Simulation summary

* amorphous SiO2 with 4.1 OH per nm², reaction O-H* + Ru(C6H6)(chd) → O-Ru(C6H6)(chd·H)* (Ru(C6H6)(chd) = (benzene)(1,3-cyclohexadiene)ruthenium) at a full inhibitor layer of (dimethylamino)trimethylsilane (bound by SiMe3(NMe2) + H* → SiC3H9* + C2H7N; 2.8 per nm²), less one molecule per cell,, 1.45 nm² cell, gas at 10 Pa: transition-state theory on ωB97M-V//r2SCAN+rVV10 (remark: not checked against measurements; an unconfirmed saddle; one patch of a glass that a learned potential made; the product can fall back, so it assumes a further step that takes 1 s; the slab has a lower form; with estimated vibrations) log10 of the net rate per site in s⁻¹, ignoring competing reactions (150 °C) -13.9, log10 of the net rate per site in s⁻¹, ignoring competing reactions (250 °C) -14.2, log10 of the net rate per site in s⁻¹, ignoring competing reactions (350 °C) -14.4
* bare Ru(0001), reaction HfI4 → HfI3* + I* at a full inhibitor layer of trimethoxy(propyl)silane (bound by Si(nPr)(OMe)3 → SiC6H15O3* + ½ H2; 1.9 per nm²), less one molecule per cell,, 1.57 nm² cell, gas at 10 Pa: transition-state theory on r2SCAN+rVV10 (remark: not checked against measurements; an unconfirmed saddle; the product can fall back, so it assumes a further step that takes 1 s; with estimated vibrations) log10 of the net rate per site in s⁻¹, ignoring competing reactions (150 °C) -1.0, log10 of the net rate per site in s⁻¹, ignoring competing reactions (250 °C) -0.7, log10 of the net rate per site in s⁻¹, ignoring competing reactions (350 °C) -0.5
* clean (110) surface of tungsten, reaction Mo(NMe2)4 → Mo(NMe2)3* + NMe2* (Mo(NMe2)4 = tetrakis(dimethylamido)molybdenum) at a full inhibitor layer of bis(dimethylamino)dimethylsilane (bound by SiMe2(NMe2)2 → SiC4H12N* + C2H6N*; 1.3 per nm²), 10 Pa gas pressure, 1.48 nm² cell: transition-state theory on rev-vdW-DF2//r2SCAN+rVV10 (remark: not checked against measurements; a product has no bond to the surface, and might desorb; the inhibitors move aside, over an unknown barrier; the product can fall back, so it assumes a further step that takes 1 s; with estimated vibrations) log10 of the net rate per site in s⁻¹, ignoring competing reactions (150 °C) -30.0, log10 of the net rate per site in s⁻¹, ignoring competing reactions (250 °C) -27.4, log10 of the net rate per site in s⁻¹, ignoring competing reactions (350 °C) -25.9
* amorphous Al2O3 with 7.2 OH per nm², reaction SiH4 → SiH3* + H*, 1.11 nm² cell, gas at 10 Pa: transition-state theory on r2SCAN+rVV10 (remark: this method missed its lab check on sticking probabilities; includes a surface proton's move; one patch of a glass that a learned potential made; the product can fall back, so it assumes a further step that takes 1 s; the slab has a lower form; with estimated vibrations) log10 of the net rate per site in s⁻¹, ignoring competing reactions (150 °C) -16.4, log10 of the net rate per site in s⁻¹, ignoring competing reactions (250 °C) -15.9, log10 of the net rate per site in s⁻¹, ignoring competing reactions (350 °C) -15.6, log10 of the net rate per site in s⁻¹, ignoring competing reactions (450 °C) -15.3
* amorphous Si3N4 surface with 4.3 NH2 nm⁻² and 4.3 NH nm⁻², reaction [C6H4N3]* + Ru(tmm)(CO)3 → [C6H4N3]Ru(tmm)(CO)2* + CO (Ru(tmm)(CO)3 = tricarbonyl(trimethylenemethane)ruthenium) at a full inhibitor layer of benzotriazole (bound by benzotriazole + NH2* → C6H4N3* + NH3; 3.4 per nm²), 10 Pa gas pressure, 1.16 nm² cell: transition-state theory on HSE06-D3(BJ)//r2SCAN+rVV10 (remark: not checked against measurements; from a constrained structure, not a true saddle; its edge-sharing tetrahedra may be unusually reactive; one patch of a glass that a learned potential made; the final products' energy is unknown; the slab has a lower form; with estimated vibrations) log10 of the net rate per site in s⁻¹, ignoring competing reactions (150 °C) -44.8, log10 of the net rate per site in s⁻¹, ignoring competing reactions (250 °C) -36.3, log10 of the net rate per site in s⁻¹, ignoring competing reactions (350 °C) -30.5
* amorphous HfO2 with 6.7 OH per nm², reaction [C2H3O2]* + Hf(MeCp)2Me2 → Me* + [C2H3O2]Hf(MeCp)2Me* (Hf(MeCp)2Me2 = dimethylbis(methylcyclopentadienyl)hafnium) at a full inhibitor layer of acetic acid (bound by AcOH + OH* → C2H3O2* + H2O; 6.7 per nm²), less one molecule per cell,, 1.19 nm² cell, gas at 10 Pa: transition-state theory on ωB97M-V//r2SCAN+rVV10 (remark: not checked against measurements; one patch of a glass that a learned potential made; the product can fall back, so it assumes a further step that takes 1 s; with estimated vibrations) log10 of the net rate per site in s⁻¹, ignoring competing reactions (150 °C) -19.2, log10 of the net rate per site in s⁻¹, ignoring competing reactions (250 °C) -18.5, log10 of the net rate per site in s⁻¹, ignoring competing reactions (350 °C) -17.9
* clean (110) surface of molybdenum, reaction [C2H5S]* + MoO2Cl2 → Cl* + [C2H5S]MoO2Cl* at a full inhibitor layer of ethanethiol (bound by EtSH → C2H5S* + ½ H2; 5.9 per nm²), 10 Pa gas pressure, 1.54 nm² cell: transition-state theory on rev-vdW-DF2//r2SCAN+rVV10 (remark: not checked against measurements; from a constrained structure, not a true saddle; its electronic state is in doubt; the adsorbed precursor is ionized, so this holds only at about one per cell; the product can fall back, so it assumes a further step that takes 1 s; the top may be a constrained point on the way into the layer; with estimated vibrations) log10 of the net rate per site in s⁻¹, ignoring competing reactions (250 °C) -6.0, log10 of the net rate per site in s⁻¹, ignoring competing reactions (400 °C) -6.4, log10 of the net rate per site in s⁻¹, ignoring competing reactions (550 °C) -7.8